Simulation summary

Task: estimate the DFT-r2SCAN result for DyMg in Pm-3m, no. 221.
Answer: plasma frequency 4.12 eV, rms Fermi velocity 3.75 ×10⁵ m/s and resistivity times mean free path 11.5 ×10⁻¹⁶ Ω m²

Task: estimate the DFT-r2SCAN result for NbCrP in P-62m, no. 189.
Answer: formation energy -0.74 eV/atom

Task: estimate the DFT-r2SCAN result for Y<sub>2</sub>Pd<sub>3</sub>AgGe<sub>4</sub> in P-4m2, no. 115.
Answer: electrons per atom (filled shells, Y 4d) 2.0, band centre from the Fermi level (filled shells, Y 4d) -2.38 eV, electrons per atom (filled shells, Pd 4d) 9.2, band centre from the Fermi level (filled shells, Pd 4d) -3.81 eV, electrons per atom (filled shells, Ag 4d) 9.7 and band centre from the Fermi level (filled shells, Ag 4d) -5.46 eV

Q: What does DFT-r2SCAN give for LaScGe2 in Pnma?
A: The field gradient Vzz (La) is 7.04 ×10²¹ V/m², the field gradient's asymmetry (La) is 0.02, the quadrupole coupling size (La) is 35.1 MHz, the highest NQR line (La) is 7.51 MHz, the field gradient Vzz (Sc) is 0.84 ×10²¹ V/m² and the field gradient's asymmetry (Sc) is 0.60.

Task: estimate the DFT-r2SCAN result for BaPtUO<sub>6</sub> in P-31c, no. 163.
Answer: energy above hull 76 meV/atom, cohesive energy 5.79 eV/atom, density 7.44 g/cm³ and formation energy with spin-orbit coupling -2.468 eV/atom

Q: What does DFT-r2SCAN give for Sc<sub>2</sub>Pt<sub>2</sub>Ge<sub>3</sub> in Cmcm, no. 63?
A: The interband ε2 (3 eV) is 18 and the interband ε2 (5 eV) is 9.2.

Q: What does DFT-HSE06 give for CsTl(SO<sub>4</sub>)<sub>2</sub> in P-3, no. 147?
A: The computed band gap is 4.32 eV.

Q: What does DFT-r2SCAN give for CaIrGe in Pnma, no. 62?
A: The mean Bader basin volume (Ca) is 12.8 Å³, the mean Bader basin volume (Ir) is 25.4 Å³ and the mean Bader basin volume (Ge) is 18.2 Å³.

Q: What does DFT-r2SCAN give for Sr<sub>2</sub>Au<sub>7</sub>Ge in P-4m2, no. 115?
A: The states at Fermi level with spin-orbit coupling is 0.33 per eV per atom.

Task: estimate the DFT-r2SCAN result for Y2MgPdO6 in P21/c.
Answer: elastic constant (C11) 269 GPa, elastic constant (C12) 142 GPa, elastic constant (C13) 107 GPa, elastic constant (C22) 299 GPa, elastic constant (C23) 125 GPa and elastic constant (C33) 271 GPa

Task: estimate the r2SCAN+rVV10 result for AuPS2 in Cm.
Answer: gap slope with pressure -20.9 meV/GPa, computed gap slope with log volume 0.60 eV, computed least direct gap slope with log volume 0.76 eV and hydrostatic bulk modulus 28.9 GPa

Task: estimate the DFT-r2SCAN result for Cd<sub>2</sub>PaPuO<sub>8</sub> in Cmmm, no. 65.
Answer: electron density of states mass 15 m_e, effective density of conduction states at 300 K 1.4e+21 per cm³, distance to the next conduction band of its spin 0.00 eV, hole mass 2.0 m_e, hole density of states mass 5.5 m_e and effective density of valence states at 300 K 3.2e+20 per cm³